Calculated properties

Compound	Symmetry	Case	Functional	Cell volume per atom [Å³ per atom]
Ba₅CdC₁₂O₁₂N₁₂	R3̄, No. 148	-	r²SCAN+rVV10	13
YBiTe₂	Cmcm, No. 63	-	vdW-DF-cx	30
Li₂IrPd	Pmm2, No. 25	-	r²SCAN	13
rhombohedral La₂CoMnO₆	-	-	r²SCAN+U	12
Nd₂TiS₅	Pbam, No. 55	-	r²SCAN	21
K₂Pb₂Ge₂O₇	R3̄m, No. 166	-	r²SCAN	19
CdHfF6	R-3	-	r²SCAN	17
SrPtH₃	Pm3̄m, No. 221	-	GGA-PBEsol	11
CoPtCu2Au7O2	R3m	-	r²SCAN+rVV10	14
In(NH3)2HF2	C2/m	-	HSE06+D3	9
RbGaO₂	Cmce, No. 64	ISPIN = 1	r²SCAN	17
cubic CsLiMoO₄	-	-	r²SCAN	21